Simulation summary

clean α-Al<sub>2</sub>O<sub>3</sub>(0001), N atom (bonded to H and 2 Si, and to Al of the surface) of intact adsorbed SiMe3(NHSiMe3), at a coverage of 0.73/nm² | PBEsol ΔSCF on r2SCAN+rVV10 geometries (remark: its lab check passed, but had no case like this) | core-level N 1s binding energy (from the vacuum level of the adsorbate-free surface, calibrated to one measured line): 404.41 eV
bare CoSi2(111), ending in a Si-Co-Si trilayer, N atom (bonded to H and 2 C) of intact adsorbed pyrrole, coverage 0.91 per nm² | r2SCAN ΔSCF on r2SCAN+rVV10 geometries (remark: its lab check passed, but had no case like this) | core-level N 1s binding energy (from the Fermi level, calibrated to one measured line): 399.89 eV